| formula | symmetry | system | theory | remark | result |
|---|---|---|---|---|---|
| amorphous In-Ga oxide (In:Ga = 1:2) | - | O atom (neighbours Ga at 1.91 Å (which has 4 O), Ga at 1.93 Å (5 O), In at 2.05 Å (5 O); 1.44 Å from the defect) at an O vacancy (charge +2; the missing O was bonded to 1 In and 2 Ga; nearest metals Ga at 1.7 Å, Ga at 2.0 Å, In at 2.5 Å, Ga at 3.0 Å and Ga at 3.0 Å), 1 eV broadening, energy scale calibrated to ZnO's measured peak | r2SCAN with half a core hole | such values missed their lab check; a learned potential made the glass | onset of the O K-edge absorption (where the cross-section reaches 0.25 Mb) 532.21 eV; centroid of the O K-edge absorption (over 528 to 548 eV) 538.89 eV; peak energy of the O K-edge absorption (1st of 4 peaks) 534.9 eV; peak energy of the O K-edge absorption (2nd of 4 peaks) 536.5 eV; peak energy of the O K-edge absorption (3rd of 4 peaks) 539.1 eV; peak energy of the O K-edge absorption (4th of 4 peaks) 546.0 eV |
| amorphous In-Ga-Zn-O (In:Ga:Zn = 3:1:1) | - | Zn atom (bonded to 4 O; 1.96 Å from the defect) at an O vacancy with one H 3.9 Å away (charge +1; as H on metal; the missing O was bonded to 1 In and 3 Zn; the metals nearest to the vacant site are Zn at 2.0 Å, Zn at 2.1 Å, Zn at 2.4 Å, In at 2.5 Å and In at 3.0 Å) | HSE06 on r2SCAN geometries | such values missed their lab check; a learned potential made the glass | quadrupole coupling C_Q of ⁶⁷Zn 27.7 MHz |
| aminated m-HfO₂(001) surface with bridging NH₂ and bridging OH coverages of 3.8 and 3.8 nm⁻², respectively | - | P atom (bonded to 3 H, and to Hf of the surface) of intact adsorbed PH3, coverage 0.95 per nm² | r2SCAN on r2SCAN+rVV10 geometries | the surface is metastable, as it has a lower form | Bader charge of P (ground state) 1.45 e; Bader charge of P (with the core hole, counting its charge) 0.39 e; adsorbate's gain of Bader electrons with the core hole (which overstates the charge transfer) 0.21 |
| fluorinated bixbyite Y2O3(111), with 9.3 F per nm² | - | etch step *YF3 + *O + HF(g) + H2O(g) → *YF3-F + *O-H + H2O(g) (HF splitting its H-F bond over YF3 and O, with H2O as the proton's relay), 1.94 nm² cell | rev-vdW-DF2//r2SCAN+rVV10 | not checked against measurements; a better way to the gas may need less; the surface has many forms, and lower ones may exist | overall barrier (largest rise from any state to a later one, desorption included) 1.28 eV |
| initially bare Si(111), with adatoms and rest atoms (2×2), then modified (added H: 1.3 per nm²) | - | recoil ejection of SiH from the surface, kick along the outward normal to the group SiH as a whole, which has 3 Si-Si bonds to the surface and whose Si lies 1.49 Å below the highest atom, 1.54 nm² cell at 0 K | r2SCAN+rVV10 on r2SCAN geometries | the same calculation in r2SCAN missed its lab check on differences between elements' cohesive energies | frozen-atom removal energy (to take neutral SiH far away with every atom frozen) 7.13 eV |
| diamond(100) slab with O surface coverage of 7.9 atoms per square nanometre, built from the bare (2×1) surface with symmetric dimers | - | removal of one surface atom as CO(g), 1.01 nm² cell | rev-vdW-DF2//r2SCAN+rVV10 | not checked against measurements; a rebuilt layer, which a real surface needn't reach; an upper bound; r2SCAN+rVV10's magnetism here may be an artefact | removal energy (at the easiest site found, with any ligands taken from the surface) 2.32 eV |
| polar orthorhombic (Pca21) HfO2 with Al on 6.25% of the cation sites and W on 3.12% of the cation sites | - | stress-free, one quasi-random Hf29Al2WO64 cell | r2SCAN+rVV10 | - | mean Bader charge of Al 2.60 e; mean Bader charge of Hf 2.73 e; mean Bader charge of W 3.14 e; mean Bader charge of O -1.37 e |
| Mo | Im-3m | ordered alloy with Y substituting for 1 of 16 Mo atoms, neutral Mo15Y cell of symmetry Pm-3m, in tension along [100], other stresses relaxed | RPBE | not checked against measurements; earlier instabilities weren't tested | ideal tensile strength (first peak of the true stress) 21.9 GPa; engineering tensile strain at the peak stress 12.5 %; change in the ideal tensile strength from the pure host's -20.2 % |
| a Si dangling bond (backed by two C and one N) with added NH2 near the interface of nitrided SiO2 on 4H-SiC(11-20) | - | 0.7 Å into the 4H-SiC from interface 1 | hybrid DFT (HSE06) | one site in one model; its depth differs with its charge | net spin moment (charge state 0) 0.00 μB |
| dissociation of adsorbed SiClCH₃ into SiCH₃* and Cl* on Si-terminated Mo₅Si₃(110) | - | - | rev-vdW-DF2 | - | Si-Cl distance in the transition state (breaking bond) 2.98 Å; magnitude of the transition state's imaginary frequency (rigid slab) 108 cm-1; net Bader charge on the adsorbate in the transition state -0.51 e; zero-point correction to the forward barrier -0.02 eV |
| substitutional copper (Cu_In) with additional hydrogen near the a-HfO₂/a-In₂O₃ heterointerface | - | 3.2 Å into the amorphous In2O3 from interface 1 | DFT (r2SCAN) | one site in one model; one charge is only metastable; the glass itself may hold the carrier; includes a wider rearrangement of the stack; its depth differs with its charge; not checked against measurements | transition level above valence band of amorphous In2O3 (+2/+1) -0.26 eV |
| cubic AlP | - | Cu interstitial (Cuᵢ), charge +1 | HSE06 (partly with r2SCAN force constants) + T-matrix | not checked against measurements; the defect's scattering is probably a little low; a charged defect's resonance can depend on the cell's size | lowest resonant phonon-scattering frequency (sharp or broad, from the scattering phase shifts) 2.5 THz |
| H interstitial near the amorphous HfO₂/monolayer WS₂ interface | - | 0.4 Å into the monolayer WS2 from interface 1, bonded to 1 O at charge +1, bonded to 1 Hf at charge -1, Fermi level at the VBM of monolayer WS2, against H2 molecules | HISS | one site in one model; its depth differs with its charge; not checked against measurements | formation energy (charge -1) 2.61 eV |
| TiN | Fm-3m | Ir diffusing by the vacancy mechanism, on N's site, paired with a vacancy of N | RPBE on r2SCAN geometries | not checked against measurements | solute-vacancy binding energy (positive if they attract) 0.06 eV |
| GaN | P6₃mc | substitutional Co on the Ga site at a pure-screw threading dislocation (b = c), Burgers vector [0001], line along [0001], lowest core structure found, one defect per 10.4 Å of line | DFT (r2SCAN) | this method missed its lab check in Si | binding energy to the dislocation (positive if they attract, Fermi level at mid-gap, charge 0 at the core and -1 in the bulk) 2.09 eV; binding energy to the dislocation (positive if they attract, charge +1) 3.30 eV; binding energy to the dislocation (positive if they attract, charge 0) 2.01 eV; binding energy to the dislocation (positive if they attract, charge -1) 1.10 eV |
| amorphous Si3N4 with 4.3 F and 4.3 NH per nm² | - | etch step (*N)2(*NH)SiF + HCl(g) → (*N)(*NH)SiClF + *NH (HCl breaking the Si-N back bond (to *N)), at the Si that starts bonded to F at 1.59, N at 1.69, N at 1.80 and N at 1.84 Å, whose 1.80 Å bond breaks, 1.16 nm² cell | r2SCAN+rVV10 | one patch of a glass that a learned potential made; one site of one small amorphous model; the surface is metastable, as it has a lower form; so low a frequency is only rough | lower bound on the transition state's imaginary frequency 125 cm-1 |